Calculated properties

Ba3SrSi2O8 (P-3m1) by r2SCAN shifted to the HSE06 gap → refractive index at long wavelengths 1.77, electronic permittivity 3.14, refractive index at 589 nm 1.79, birefringence at long wavelengths 0.042, birefringence at 589 nm 0.045, Abbe number 50
cesium silver bismuth chloride (CsAgBiCl6) (C2) by r2SCAN+rVV10 shifted to the HSE06 gap → refractive index at long wavelengths 1.87, electronic permittivity 3.49, refractive index at 589 nm 1.92, birefringence at long wavelengths 0.160, birefringence at 589 nm 0.409, onset of direct absorption at 1 per μm 1.66 eV
strontium platinum hydride (SrPtH3) (C2/c) by r2SCAN shifted to the HSE06 gap → refractive index at long wavelengths 2.63, electronic permittivity 6.92, refractive index at 589 nm 3.01, birefringence at long wavelengths 0.182, birefringence at 589 nm 0.268, onset of direct absorption at 1 per μm 2.45 eV
barium iridium vanadium oxide (BaIrV2O8) (P-3) by r2SCAN shifted to the HSE06 gap → refractive index at long wavelengths 2.41, electronic permittivity 5.81, refractive index at 589 nm 2.35, birefringence at long wavelengths 0.218, birefringence at 589 nm 0.211, onset of direct absorption at 1 per μm 1.27 eV